When wurtzite Al0.67Sc0.33N with 2.08% Zn on the cation sublattice and 2.08% O on the anion sublattice (unstressed, disorder represented by a single Al31Sc16ZnN47O quasirandom cell) is calculated with DFT (PBEsol), the static permittivity perpendicular to c (at fixed strain) is 9.98 and the static permittivity along c (at fixed strain) is 15.07. We ran LAK on r²SCAN geometries on an O atom (neighbours Ga at 1.87 Å (which has 4 O), Zn at 1.90 Å (3 O), Zn at 2.01 Å (5 O), Zn at 2.20 Å (5 O); 3.04 Å from the defect) at an O vacancy (charge +1; the missing O was bonded to 4 Zn; nearest metals Zn at 1.8 Å, Zn at 1.9 Å, Zn at 2.0 Å, Zn at 2.4 Å and Zn at 3.1 Å) in amorphous oxide of Ga and Zn in the atomic ratio 1:5 (remark: a learned potential made the glass; this form is never the stable one in HSE06) and found that its net s spin on the atom (in its PAW sphere) is 0.004 electrons and its net p spin on the atom (in its PAW sphere) is 0.053 electrons. We ran transition-state theory on HSE06-D3(BJ)//r²SCAN+rVV10 on MoO2Cl2 adsorbed on a full inhibitor layer of trimethoxy(propyl)silane (bound by Si(nPr)(OMe)3 + H* → SiC5H13O2* + CH4O; 2.0 per nm²), less one molecule per cell, on amorphous TiO2 film surface with an areal OH density of 4.1/nm² (surface cell area 1.46 nm², p = 10 Pa) (remark: not checked against measurements; one patch of a glass that a learned potential made; with estimated vibrations) and found that its log10 of the equilibrium fractional coverage by the intact molecule, ignoring reactions (400 °C) is -2.4. When a regular Si-O bond near the interface of Si4O5N2 on Si(001) (0.7 Å into the Si from interface 1, total charge 0, reaction: Si-O + HF → Si-F + H-O) is calculated with HSE06 + transition-state theory with a kT/h prefactor (remark: one path at one site in one model; not checked against measurements), the log10 of the zero-point-corrected forward rate per second (at 125 °C) is 8.8, the log10 of the zero-point-corrected forward rate per second (at 400 °C) is 10.7, the log10 of the zero-point-corrected reverse rate per second (at 125 °C) is -4.9 and the log10 of the zero-point-corrected reverse rate per second (at 400 °C) is 2.6. When an In atom (with a share of the trapped electrons; neighbours O at 2.14, 2.20, 2.20, 2.23 and 2.31 Å; nearest metal Zn at 3.02 Å; 4.45 Å from the defect) at interstitial H (charge -1; as a hydroxyl; nearest metals Zn at 2.3 Å, Zn at 2.4 Å, In at 2.7 Å, Zn at 2.7 Å and Zn at 2.8 Å) in amorphous In-Zn oxide (In:Zn = 1:3) is calculated with LAK ΔSCF on r²SCAN geometries (remark: not checked against measurements; a learned potential made the glass; it may ionize in a larger cell; metals trap two of the electrons, and in HSE06 such forms are almost never as stable as charge +1; without the cell's charged background, about 0.2 eV higher per unit of positive charge), the core-level In 3d binding-energy shift (relative to its element's mean in the defect-free film) is -0.20 eV. When the reaction 1/2 F2(g) → F(surface) on initially bare Ir(111), after adsorbing 7.9 F per nm² (0.76 nm² cell) is calculated with RPBE//r²SCAN+rVV10 (remark: r2SCAN+rVV10 missed its lab check), the mean reaction energy (from zero up to this coverage) is -2.09 eV and the mean reaction energy (from 5.2 per nm² up to this coverage) is -2.02 eV. We ran ωB97M-V//ωB97X-D3(BJ) on gaseous Mo(NtBu)2(OH)⁻ (anion of: bis(tert-butylimido)(hydroxo)molybdenum) and found that its ground-state spin multiplicity is 1. When bis(ethylcyclopentadienyl)ruthenium adsorbed on a full inhibitor layer of acetic acid (bound by AcOH + NH2* → C2H3O2* + NH3; 4.3 per nm²) on a-Si3N4 with 4.3 NH2/nm² and 4.3 NH/nm² (supercell area of 1.16 nm²) is calculated with transition-state theory on rev-vdW-DF2//r²SCAN+rVV10 (remark: not checked against measurements; one patch of a glass that a learned potential made; the slab has a lower form; with estimated vibrations), the Arrhenius activation energy of molecular desorption (250 °C) is 0.56 eV, the log10 of the rate constant of molecular desorption in s⁻¹ (150 °C) is 11.5 and the log10 of the rate constant of molecular desorption in s⁻¹ (250 °C) is 12.8. We ran r²SCAN+rVV10 on N on Se's site beside N on Se's site in the same plane in free-standing monolayer 2H-WSe2 (remark: not checked against measurements) and found that its binding energy (positive if they attract) (between neutral defects) is 0.25 eV. We ran B2GP-PLYP-D3(BJ)//ωB97X-D3(BJ) on gaseous B(OMe)3 (name: trimethoxyborane) (remark: not checked against measurements) and found that its vertical ionization energy is 10.54 eV and its adiabatic ionization energy is 10.10 eV. We ran scalar-relativistic LDA on an isolated neutral B–La atom pair (lowest-lying state found, central collision (b = 0), energy in the centre-of-mass frame) (remark: not checked against measurements) and found that its distance of closest approach (at 1 eV) is 1.525 Å, its distance of closest approach (at 3 eV) is 1.452 Å, its distance of closest approach (at 10 eV) is 1.297 Å, its distance of closest approach (at 30 eV) is 1.107 Å, its distance of closest approach (at 100 eV) is 0.856 Å and its distance of closest approach (at 300 eV) is 0.624 Å. When the reaction O-H* + Ru(chd)(CO)3 → O-Ru(CO)3(chd·H)* (Ru(chd)(CO)3 = tricarbonyl(1,3-cyclohexadiene)ruthenium) at a full inhibitor layer of bis(dimethylamino)dimethylsilane (bound by SiMe2(NMe2)2 + H* → SiC4H12N* + C2H7N; 2.1 per nm²), less one molecule per cell, on amorphous SiO2 with 4.1 OH per nm² (1.45 nm² cell, gas at 10 Pa) is calculated with transition-state theory on r²SCAN+rVV10 (remark: not checked against measurements; an unconfirmed saddle; one patch of a glass that a learned potential made; the product can fall back, so it assumes a further step that takes 1 s; the reference layer relaxed to a lower form; the slab has a lower form; with estimated vibrations), the log10 of the net rate per site in s⁻¹, ignoring competing reactions (150 °C) is -14.6, the log10 of the net rate per site in s⁻¹, ignoring competing reactions (250 °C) is -14.8 and the log10 of the net rate per site in s⁻¹, ignoring competing reactions (350 °C) is -14.9. We ran HSE06//r²SCAN+rVV10 on the removal of one surface atom as SiF3(g) on initially bare Si(100), with buckled dimers (p(2×2)), after adsorbing 6.8 HF per nm² (1.18 nm² cell) (remark: not checked against measurements; a rebuilt layer, which a real surface needn't reach; an upper bound) and found that its removal energy (at the easiest site found, with any ligands taken from the surface) is 3.06 eV. We ran r2SCAN meta-GGA on TiP-type zirconium monoarsenide (r2SCAN-relaxed structure) and found that its product ρλ of resistivity and mean free path (constant mean free path, along a) is 23.4 ×10⁻¹⁶ Ω m², its product ρλ of resistivity and mean free path (constant mean free path, along c) is 39.1 ×10⁻¹⁶ Ω m² and its product ρλ of resistivity and mean free path (constant mean free path, from the conductivity's mean over directions) is 27.0 ×10⁻¹⁶ Ω m². We ran ωB97M-V//r²SCAN+rVV10 on the reaction Mo(PhEt)2 → Mo(PhEt)* + PhEt (Mo(PhEt)2 = bis(ethylbenzene)molybdenum) on hydroxylated m-ZrO2(-111) surface (4.5 bridging OH/nm²) (supercell area of 1.33 nm²) (remark: not checked against measurements) and found that its reaction energy (from the separated reactants to the separated products) is -0.03 eV. We ran PBEsol ΔSCF on r²SCAN+rVV10 geometries on a Hf atom (in Cl3Hf; bonded to 3 Cl, and to 2 O of the surface) of the adsorbed product of the step HfCl4 → HfCl3* + Cl* on bare wurtzite ZnO(10-10) surface (at a coverage of 0.75/nm²) (remark: its lab check passed, but had no case like this; its calibration, in a metal, may not carry over; the product may have lower forms; less sure, as electrons probably drifted into a level that the hole pulls down; less sure for a transition metal in a compound) and found that its core-level Hf 4f7/2 binding energy (from the vacuum level of the adsorbate-free surface, calibrated to one measured line) is 22.20 eV. We ran rev-vdW-DF2 on *C2H5 → *CH3CH + *H over Mo(321) (remark: this method missed its lab check) and found that its activation barrier from the adsorbed reactant is 0.79 eV. We ran r²SCAN + a Boltzmann size-effect model on cubic Laves phase Al2La (single-crystalline, specularity parameter p = 0, average over crystal orientations) (remark: not checked against measurements; its bulk resistivity comes from a calculation that missed its lab check) and found that its thin-film resistivity at 295 K (5 nm thick) is 68.3 μΩ cm, its thin-film resistivity at 295 K (10 nm thick) is 59.6 μΩ cm, its thin-film resistivity at 295 K (20 nm thick) is 55.3 μΩ cm and its thin-film resistivity at 295 K (50 nm thick) is 52.9 μΩ cm. We ran PBEsol ΔSCF on r²SCAN+rVV10 geometries on an F atom (bonded to Mo, and to Si of the surface) of intact adsorbed MoF6 on clean (001) face of TiSi2 in the C54 structure (at a coverage of 0.64/nm²) (remark: its lab check passed, but had no case like this; the thin slab distorts; the surface is metastable, as it has a lower form; partly dissociated, with a bond stretched by over 18%; at best metastable, as a reacted form is lower; a bond of the surface opens) and found that its core-level F 1s binding energy (from the Fermi level, calibrated to one measured line) is 685.16 eV. We ran transition-state theory on optB88-vdW//r²SCAN+rVV10 on the reaction O-H* + HfCp(NMe2)3 → O-Hf(C5H5)(NMe2)2* + HNMe2 (HfCp(NMe2)3 = (cyclopentadienyl)tris(dimethylamido)hafnium) on amorphous WO3 surface bearing 4.1 OH groups per square nanometer, a model of the native oxide on W metal (surface cell area 1.46 nm², p = 10 Pa) (remark: r2SCAN+rVV10 missed its lab check on sticking probabilities; an upper limit; no saddle was found; one patch of a glass that a learned potential made) and found that its log10 of the net rate per site in s⁻¹, ignoring competing reactions (150 °C) is 4.1, its log10 of the net rate per site in s⁻¹, ignoring competing reactions (250 °C) is 4.1, its log10 of the net rate per site in s⁻¹, ignoring competing reactions (350 °C) is 4.0 and its log10 of the net rate per site in s⁻¹, ignoring competing reactions (450 °C) is 4.0. When Sn-alloyed polar Pca2₁ HfO2 with Sn on 18.8% of cation sites (0 GPa, one Hf26Sn6O64 quasirandom supercell, spatially uniform +P to −P switching, tetragonal pathway) is calculated with r²SCAN+rVV10 (remark: not checked against measurements; the tetragonal structure is distorted), the switching barrier is 70.3 meV per formula unit, the energy of the reversed state relative to the start, with the dopants left in place is 1.0 meV per formula unit and the spontaneous polarization (half the charge switched along c) is 48.4 μC/cm². When wurtzite Al0.75Sc0.25N with La on 8.33% of the cation sites ((0001) film at +1% biaxial strain, one quasi-random Al32Sc12La4N48 cell, uniform polarization reversal through the layered hexagonal structure) is calculated with r2SCAN meta-GGA (remark: not checked against measurements), the switching barrier is 288.0 meV per formula unit, the energy of the reversed state relative to the start, with the dopants left in place is 23.0 meV per formula unit and the spontaneous polarization (half the charge switched along c) is 105.3 μC/cm². We ran RPBE on an O vacancy near the interface of GeO2 on Ge(001) (0.6 Å into the amorphous GeO2 from interface 1, total charge 0, reaction: Ge-Ge + H2 → Ge-H + H-Ge) (remark: one path at one site in one model; the bonds that change differ from those named; may include a change elsewhere in the stack; not checked against measurements) and found that its forward barrier is 0.79 eV, its reverse barrier is 1.25 eV and its reaction energy (final less initial state) is -0.46 eV. When aluminum interstitial in amorphous Al2O3 (midgap Fermi level) is calculated with HSE06 on r²SCAN geometries (remark: not checked against measurements; a learned potential made the glass), the most stable charge state is 3 e. We ran PBE0-D3(BJ) on the gas-phase reaction Ni(CO)3(py) → Ni(CO)3 + pyridine (py: pyridine) (remark: this method missed its lab check) and found that its bond dissociation enthalpy at 298 K is 70.6 kJ/mol and its reaction entropy at 298 K and 1 bar is 144 J/(mol K). When an In atom (with a share of the trapped electrons; neighbours O at 2.09, 2.22, 2.23 and 2.31 Å; nearest metal In at 2.80 Å; 2.11 Å from the defect) at an O vacancy holding one H (charge -1; as H on metal; the missing O was bonded to 3 In; nearest metals In at 2.1 Å, In at 2.1 Å, In at 2.3 Å, In at 3.5 Å and Zn at 3.5 Å) in amorphous In-Zn oxide (In:Zn = 1:5) is calculated with r2SCAN meta-GGA (remark: a learned potential made the glass; it may ionize in a larger cell; metals trap two of the electrons, and in HSE06 such forms are almost never as stable as charge +1), the gain of s electrons in the atom's sphere (relative to the same atom without the defect) is 0.10. When an isolated pair of neutral B and Ne atoms (lowest electronic state found, positive if the Ne end is positive) is calculated with scalar-relativistic r²SCAN, the dipole moment (2 Å apart) is 1.11 D, the dipole moment (2.2 Å apart) is 0.70 D, the dipole moment (2.4 Å apart) is 0.42 D and the dipole moment (2.6 Å apart) is 0.25 D. When a shorted thin-film capacitor of wurtzite-structured AlN(0001) with Ti-terminated TiC(111) as top and bottom electrodes (8 cation planes thick, rock-salt TiC strained to fit the film, abrupt single-domain model, at the interface that the polarization points toward) is calculated with r²SCAN+rVV10 (remark: not checked against measurements; the film reconstructed here), the areal density of contacts from the film's Al to the electrode's Ti is 36.0 per nm², the shortest length of contacts from the film's Al to the electrode's Ti is 2.95 Å and the mean length of contacts from the film's Al to the electrode's Ti is 2.95 Å. When the gas-phase reaction AsMe2(OtBu) → AsMe2 + OtBu is calculated with a collision-limit estimate on PBE0-D3(BJ) (remark: not checked against measurements), the log10 of an upper bound on the high-pressure rate constant in s⁻¹ (200 °C) is -12.5, the log10 of an upper bound on the high-pressure rate constant in s⁻¹ (300 °C) is -7.0 and the log10 of an upper bound on the high-pressure rate constant in s⁻¹ (400 °C) is -3.1. When an O atom (bonded to 1 H at 0.98 Å and 2 Si at 1.77 to 1.78 Å; bonded to the added H; 4.8 Å into the amorphous SiO2 from the interface) at interstitial H (charge +1; 5.4 Å into the amorphous SiO2 from the interface) in a stack of SiO2 on Si(001) (model 2) is calculated with r²SCAN ΔSCF on HSE06 geometries (remark: atoms' shifts narrowly missed their lab check; one small model of the interface; a final state kept from drawing electrons into an empty level), the core-level O 1s binding-energy shift (relative to the same atom without the defect) is 4.03 eV. When C at the coincidence interface of Mo(110) with Ti(0001) (most stable interstitial site, one solute atom per 1.05 nm², matched at 15:14 surface cells, rotated by 0.4°, Ti strained by 1.4% and -0.6%) is calculated with r2SCAN meta-GGA (remark: not checked against measurements; an idealized interface, with no sites tried inside the Ti; the partner has distorted), the segregation energy from an interstitial site in bulk Mo (negative if bound) is -2.74 eV. When adsorbed atomic F on Si-terminated TaSi2(10-12) is calculated with r²SCAN+rVV10//rev-vdW-DF2 (remark: the same calculation in rev-vdW-DF2 missed its lab check), the adsorption energy (negative if bound) is -4.93 eV and the formation energy (against HF(g) and H2(g)) is -1.26 eV.